DFT results

crystal & space group & system & method & remark & net moment [μB/atom] & measured \\
\hline
Cs$_{2}$NaFeF$_{6}$ & #225 & (110)-oriented surface, film thickness 6.1 Å & LDA+U & - & 0.5 & - \\
bcc Fe & Im-3m & - & MS2 & - & 2.1 & saturation moment per atom 2.22 μB (bulk) \\
CuFeI$_{4}$ & #10 & - & LDA & - & 0.8 & - \\
Ni$_{2}$AuAg & #12 & (010)-oriented surface, film thickness 4.2 Å & LDA & - & 0.3 & - \\
L12 FePd$_{3}$ & #221 & (111)-oriented surface, film thickness 6.6 Å & PBEsol & - & 1.0 & - \\
HfVS4 & P2/m & sheet, 2 layers & LDA & - & 0.1 & - \\
VSe & - & (11-20) film, about 7 Å thick & PBEsol & not the ground state & 1.0 & - \\
TiNbO$_{4}$ & #119 & - & PBE & - & 0.1 & - \\
TiVO$_{4}$ & #119 & (100)-oriented surface, film thickness 7.5 Å & PBE & - & 0.1 & - \\
FeCoB$_{2}$ & #26 & (010)-oriented surface, film thickness 3.9 Å & PBEsol & - & 0.8 & - \\
RhCu & #187 & (11$\bar{2}$0)-oriented surface, film thickness 4.0 Å & LDA & doubtful & 0.0 & - \\
HfNb$_{2}$VO$_{8}$ & #47 & - & PBEsol & - & 0.2 & - \\